First-principles data

Calculations on rhombohedral HgMnBr₄ (R3̄m) with r²SCAN+rVV10 yield a maximum local moment m_max of 4.53 μ_B, a magnetisation μ0M of 0.35 T and an energy advantage of parallel spin alignment over the best alternative arrangement of 0.0 meV per magnetic atom.
Calculations on orthorhombic Li₉VAs₄ (Cmm2) with PBE yield a maximum local moment m_max of 1.70 μ_B, a magnetisation μ0M of 0.10 T, a magnitude of the spin polarization at the Fermi level of 100 % and an energy advantage of parallel spin alignment over the best alternative arrangement of 38 meV per magnetic atom.
With r2SCAN, we obtain for monoclinic AgNi₂O₄ (P2/m) (remark: the magnetic order is undecided) a maximum local moment m_max of 0.87 μ_B, a magnetisation μ0M of 0.14 T, a magnitude of the spin polarization at the Fermi level of 45 % and an energy advantage of parallel spin alignment over the best alternative arrangement of 3 meV per magnetic atom.
With r2SCAN, we obtain for monoclinic LiOsO₂F₂ (P2/c) a maximum local moment m_max of 1.17 μ_B and a magnetisation μ0M of 0.00 T.
Calculations on triclinic K₂Ni₂F₉ (P1) with r²SCAN+U yield a maximum local moment m_max of 0.88 μ_B and a magnetisation μ0M of 0.06 T.
Calculations on Ti4Co5Si2As2 (Cmm2) with r2SCAN yield a maximum local moment m_max of 1.24 μ_B, a magnetisation μ0M of 0.09 T, a magnitude of the spin polarization at the Fermi level of 15 % and an energy advantage of parallel spin alignment over the best alternative arrangement of 20 meV per magnetic atom.
With r²SCAN+U+rVV10, we obtain for trigonal MnReI₆ (P3̄1m) a maximum local moment m_max of 4.53 μ_B and a magnetisation μ0M of 0.00 T.
With r2SCAN, we obtain for rhombohedral K₂FeIO₆ (R3) a maximum local moment m_max of 3.91 μ_B, a magnetisation μ0M of 0.00 T and an energy advantage of parallel spin alignment over the best alternative arrangement of -11.1 meV per magnetic atom.
Calculations on cubic terbium monotelluride (Pm3̄m) with PBE (remark: 4f moments left out) yield a maximum local moment m_max of 0.26 μ_B, a magnetisation μ0M of 0.11 T, a magnitude of the spin polarization at the Fermi level of 7 % and an energy advantage of parallel spin alignment over the best alternative arrangement of 8.9 meV per magnetic atom.
Calculations on Rb2MnICl3 (I4mm) with r²SCAN+U+rVV10 yield a maximum local moment m_max of 4.43 μ_B, a magnetisation μ0M of 0.00 T and an energy advantage of parallel spin alignment over the best alternative arrangement of -26 meV per magnetic atom.
Calculations on rhombohedral FeCr₃S₆ (R3̄) with r2SCAN yield a maximum local moment m_max of 3.72 μ_B, a magnetisation μ0M of 0.27 T and an energy advantage of parallel spin alignment over the best alternative arrangement of -57 meV per magnetic atom.
Calculations on cubic Eu₃BiN (Pm3̄m) with PBE yield a maximum local moment m_max of 6.60 μ_B, a magnetisation μ0M of 1.89 T, a magnitude of the spin polarization at the Fermi level of 93 % and an energy advantage of parallel spin alignment over the best alternative arrangement of 41 meV per magnetic atom.